1. Sr2TiSnO6 [P4/mmm]: DFT-PBE single-crystal elastic constant C33 295.2 GPa, single-crystal elastic constant C44 91.30 GPa, ν_VRH 0.244, longitudinal acoustic velocity (polycrystalline average) 7.132 km s⁻¹, transverse sound velocity vt of the polycrystalline aggregate 4.151 km s⁻¹, θD from elastic constants 581.9 K
2. ScNaPBr [R3m]: DFT-PBE single-crystal elastic constant C33 52.18 GPa, single-crystal elastic constant C44 13.53 GPa, ν_VRH 0.270, longitudinal acoustic velocity (polycrystalline average) 4.429 km s⁻¹, transverse sound velocity vt of the polycrystalline aggregate 2.487 km s⁻¹, θD from elastic constants 286.3 K